First-principles data

Task: estimate the r2SCAN result for TiSiC2 [R3m, rhombohedral] (+1% [0001] uniaxial strain).
Answer: E_strain 1.234 meV per atom and stress along the uniaxial loading direction (positive for tension) 3.450 GPa

Task: estimate the HSE06 result for Hg3Cd3Se2S4 [Cm, monoclinic].
Answer: calculated direct gap E_g,dir 1.013 eV

Task: estimate the r2SCAN+D3(BJ) result for antimonselite (antimony selenide) (-1% [001] uniaxial strain).
Answer: calculated energy band gap 1.07 eV
Measurements on unstrained Sb2Se3 (orthorhombic, Pnma) find a band gap of 1.2 eV (0 K, approximate).

Task: estimate the PET-OMAD-S (machine-learned potential) result for yttrium(III) selenide [P21/m, monoclinic].
Answer: Hill-averaged shear modulus G_H 20.32 GPa, polycrystalline Young's modulus (Hill) 49.76 GPa, Poisson's ratio ν_H in the Hill approximation 0.225, longitudinal sound speed in the polycrystalline material 3.421 km/s, v_t (polycrystal) 2.039 km/s and Debye characteristic temperature from elastic data 220.8 K